Ga2Al-coordinated Se replacing an N dangling-bond atom near the SiO2/Al0.25Ga0.75N interface on the polar faces of Al0.25Ga0.75N, at a depth of 1.1 Å in Al0.25Ga0.75N, measured from interface 2 between its N face (000-1) and SiO2 / HSE06 hybrid DFT (remark: one site in one model; not checked against measurements) / passivation reaction energy (negative if exothermic) exchanging atoms with trigonal Se and N2 molecules (Fermi level at mid-gap of Al0.25Ga0.75N): -0.74 eV